Computed values

Zn$_2$SnO$_4$ (P$_{4122}$) with 3.12% of the Zn atoms replaced by Ti (7.7×10²⁰ cm⁻³), periodic supercell, dopant charge state q = 0, site next to 6 O, undoped r2SCAN cell parameters, SOC not included | TASK on r2SCAN geometries (remark: not checked against measurements) | percentage contribution of titanium to the conduction band minimum (CBM) 6.9 % | conduction band edge spin splitting (minority minus majority) 0.032 eV
Si(111), with one Cl on each top Si atom, etch step (*Si)3SiCl + H2O(g) + H2O(g) → (*Si)3Si(OH) + HCl(g) + H2O(g) (H2O replacing Cl, with a second H2O as the proton's relay), 1.15 nm² cell | ωB97M-V//r2SCAN+rVV10 (remark: r2SCAN+rVV10 missed its lab check on barriers) | intrinsic barrier from the adsorbed state 0.99 eV | saddle-point energy relative to the separated reactants 0.54 eV | reverse activation barrier relative to the adsorbed products 1.00 eV
HfSiO4 (space group I41/amd), Al on Si's site next to Ti on Hf's site, charge 0, spin 1/2, about Cs symmetry, nucleus: Al with 4 O at 1.70 to 1.83 Å, part of the defect, 1.83 Å from the atom with the most spin | hybrid DFT (HSE06) (remark: the sign means little, as η is near 1) | ²⁷Al nuclear quadrupole coupling constant (NQCC) 13.1 MHz | asymmetry of the EFG tensor 0.90
amorphous phase of In-Ga-Zn-O with 5:1:3 cation stoichiometry, Ga atom (with a share of the trapped electrons; neighbours O at 1.95, 1.98, 2.05 and 2.15 Å; nearest metal Zn at 2.75 Å; 1.56 Å from the defect) at an O vacancy with one H 3.0 Å away (charge -1; as H on metal; the missing O was bonded to 1 Ga and 2 Zn; the metals nearest to the vacant site are Ga at 1.6 Å, Zn at 1.7 Å, Zn at 2.0 Å, Zn at 3.0 Å and Zn at 3.2 Å) | r2SCAN ΔSCF (remark: not checked against measurements; a learned potential made the glass; it may ionize in a larger cell; metals trap two of the electrons, and in HSE06 such forms are almost never as stable as charge +1; without the cell's charged background, about 0.2 eV higher per unit of positive charge) | Ga 2p XPS binding energy shift vs. the mean over Ga atoms in the defect-free film -0.16 eV
copper (space group #225), free-standing 1.14 nm thick (110) film, slab of 9 atomic layers, ordered O adlayer (5.5 atoms/nm²) on the top surface | PBEsol on rescaled r2SCAN geometries | N(E$_F$) per atom of the conductor 0.306 states/(eV atom)
indium gallium zinc oxide (space group #160), substitutional germanium impurity at the zinc site, ordered model, q = +2 | HSE06 (partly with r2SCAN force constants) + T-matrix (remark: not checked against measurements; the defect's scattering is probably a little low; a charged defect's resonance can depend on the cell's size; the real, disordered material conducts heat much less well) | lowest phonon scattering resonance frequency (sharp or broad) from phase-shift analysis 4.1 THz
trimolybdenum silicide (space group #223), diffusion of interstitial lithium | RPBE on r2SCAN geometries (remark: not checked against measurements) | barrier to long-range 3D migration 0.41 eV | formation energy of the highest transition state for Li migration, referenced to bulk Li 5.44 eV
tetragonal (P42/nmc) ZrO2 with N on 1.56% of the anion sites and H on 1.56% of the anion sites, stress-free, Zr32O62NH cell | r2SCAN+rVV10 | average volume per cation 33.55 Å³
HfO2 (space group Pca21), Si on Hf's site next to a vacancy of O, charge -3, spin 1/2, on the O site with 3 Hf at a mean 2.10 Å, about C1 symmetry, nucleus: O with 3 Hf at 2.06 to 2.11 Å, 2.93 Å from the atom with the most spin | PBEsol on HSE06 geometries (remark: the electron may be partly the host's own; the sign means little, as η is near 1) | ¹⁷O quadrupolar coupling constant C$_Q$ 1.48 MHz
Ruddlesden-Popper-type Ca$_4$Zr$_3$O$_{10}$, (001) film at +2% biaxial strain, space group Pc, the ideal Ruddlesden-Popper cell's axes a ≤ b | DFT-PBEsol (remark: the same calculation in PBEsol on the r2SCAN+rVV10 structure missed its lab check; the Ruddlesden-Popper cell can't hold tilts that may lower it) | a-axis high-frequency permittivity ε$_∞$ 4.45 | relative permittivity at optical frequencies for E ∥ b 4.45 | ε$_∞$ along c 4.33
the reaction MoO2I2* → MoOI2* + O* on Mo(110) precovered with 14.3 Zn per nm², 1.12 nm² cell | harmonic transition-state theory on optB88-vdW//rev-vdW-DF2 (remark: the same calculation in rev-vdW-DF2 missed its lab check on clean surfaces' barriers; an adsorbed state may be short-lived; it may split as it lands; DFT didn't follow the whole path; may be too fast, as any rise to the separated fragments isn't counted) | 200 °C forward rate constant, log10(k/s⁻¹) -0.2 | 300 °C forward rate constant, log10(k/s⁻¹) 2.0 | 400 °C forward rate constant, log10(k/s⁻¹) 3.6
TiTaN$_2$ (space group #141), substitutional manganese impurity at the nitrogen site, ordered alloy | DFT (r2SCAN) | Bader charge on Mn -0.28 e | Mn magnetic moment 0 μB | defect relaxation volume 10.7 Å³ | minimum Mn-N distance 2.07 angstrom | minimum Mn-Ti distance 2.12 angstrom | minimum Mn-Ta distance 2.26 angstrom